First-principles data

- K₂HgO₂(001) on Cu₃VSe₄(100): r2SCAN+rVV10 work per unit area to separate the interface into two free surfaces 0.57 J m⁻², interface dipole potential -2.42 eV
- iridarsenite (iridium diarsenide) (space group P2₁/c), based on the r2SCAN crystal structure: G0W0@r2SCAN, plus r2SCAN's shift by spin-orbit coupling theoretical smallest direct gap 1.37 eV
- Sn₄PdRh₃Ba₂ (space group P4̄m2): r2SCAN K/μ 6.94, shear wave velocity 1.24 km/s, Debye velocity 1.41 km/s, Debye temp. 146 K
- IrV₂Ti₈ (space group C2/m): r2SCAN zz component of the Ir electric-field-gradient tensor in its principal axis system 2.56 ×10²¹ V/m², EFG asymmetry parameter η at the Ir site 0.01
- HgAg₂GeSe₂S₂ (space group Fmm2): r2SCAN+rVV10 zz component of the Hg electric-field-gradient tensor in its principal axis system 15.0 ×10²¹ V/m², EFG asymmetry parameter η at the Hg site 0.59, Hg quadrupolar coupling magnitude 141 MHz, highest Hg NQR frequency 74.4 MHz
- Co₄CaB₄ (space group P4₂/n): r2SCAN + SOC orbital contribution to the Co magnetic moment with spins oriented along the c axis 0.013 Bohr magnetons, Co orbital moment for magnetization along the a axis 0.011 Bohr magnetons
- In(001) contact to Bi₄Ge₃O₁₂(100): r2SCAN+rVV10 with HSE06 band edges (remark: this method failed a lab check: a barrier's change between two metals on one substrate) n-SBH 1.37 eV
- AmBi₆O₁₂ (space group R3̄): r2SCAN shifted to the HSE06 gap direct-transition absorption coefficient α(589 nm) 5.0 per μm
- amorphous CaO on monolayer WS2: r2SCAN (remark: a learned potential made the glass; this method failed its lab check) insulator density 2.974 g/cc, relative permittivity of the insulating film at optical frequencies 3.377
- SnBiAgS₃ (space group P2₁/m): HSE06 + SOC undoped Seebeck coefficient along the third-best conducting direction at 600 K 58 μV/K
- RuTl₂BrCl₅ (space group Fmm2): r2SCAN + SOC magnetic anisotropy constant K 0.50 MJ/m³, E_MCA 0.72 meV per magnetic atom
- fluorite-type In₂Au: MS2 second-order elastic constant C33 104 GPa, second-order elastic constant C44 27.4 GPa, second-order elastic constant C66 27.4 GPa
- MoCu₂Se₄ (space group P4̄2m), manganese on the copper site (Mn_Cu), under the most favorable growth conditions for the defect: r2SCAN+rVV10 with HSE06 band edges E_form at the VBM (q = +1) 1.03 eV, E_form at the VBM (q = 0) 1.21 eV
- Rh₃Ni₃Fe₂ (space group Pmmm): r2SCAN + SOC magnetic anisotropy constant K 1.05 MJ/m³, E_MCA 0.13 meV per magnetic atom, magnetic anisotropy field HK 2.1 T, magnetic hardness parameter κ 0.90, theoretical maximum energy product 324 kJ/m³
- InBiS₂ (space group R3m): r2SCAN+rVV10 largest phonon band gap 0 cm⁻¹
- Pt₆PdIr (space group P4/mmm), 193Ir Mössbauer spectroscopy: r2SCAN quadrupole splitting (QS) at the Ir site 0.10 mm/s, zz component of the Ir electric-field-gradient tensor in its principal axis system 0.64 ×10²¹ V/m², EFG asymmetry parameter η at the Ir site 0.00
- BiLaS₃ (space group P2₁/m): HSE06 + SOC 600 K thermoelectric power (TEP) without doping -478 μV/K
- YAsTe (space group Pnma), p-type carriers: HSE06 + SOC max. power factor/τ (T = 600 K) 0.89 ×10¹⁰ W/(m K² s)
- Cs2Li2US4 (space group C2/m): r2SCAN+rVV10 Li quadrupolar coupling magnitude 0.054 MHz, highest Li NQR frequency 0.031 MHz
- Rb2Bi2(SeO3)3F2 (space group Cm), Sn on Bi's site, site 2a at 0.71 0 0.18, in the growth that favours it most: r2SCAN with HSE06 band edges formation energy with the Fermi level at midgap 0.77 eV
- Au₂Mg₁₀Ba (space group Fmmm): r2SCAN zz component of the Au electric-field-gradient tensor in its principal axis system -7.97 ×10²¹ V/m², EFG asymmetry parameter η at the Au site 0.37
- SnCuPd₂ (space group Pmma): r2SCAN width of the hyperbolic region 0.00 eV
- Cd3ZnO4 (space group Pmn21), Al on Zn's site, in the growth that favours it most: r2SCAN with HSE06 band edges (remark: further charges may be stable; Its formation energy is below zero at every Fermi level, so either the crystal takes up this defect in bulk, or a competing phase that would limit it isn't listed) E_form at the VBM (q = 0) -0.85 eV
- ZnGeAsP (space group R3m): HSE06 + SOC carrier concentration n = p in the undoped material at 300 K 2e+18 per cm³